Calculated properties

Calculations on Ca4AsNTe in Cmcm with r²SCAN+rVV10 yield a highest phonon frequency ω$_{max}$ of 516 1/cm, an average phonon frequency ⟨ω⟩ of 191 1/cm, a Debye temperature from the first moment of the phonon density of states of 366 K, a largest phonon DOS gap of 0 1/cm, a ZPVE of 35.5 meV/atom and a c$_v$ at 298 K of 0.424 J/g·K.
With r²SCAN+rVV10, we obtain for CsPdCl3 in Ibam a highest phonon frequency ω$_{max}$ of 356 1/cm, an average phonon frequency ⟨ω⟩ of 148 1/cm, a Debye temperature from the first moment of the phonon density of states of 284 K, a largest phonon DOS gap of 77 1/cm, a ZPVE of 27.6 meV/atom and a c$_v$ at 298 K of 0.339 J/g·K.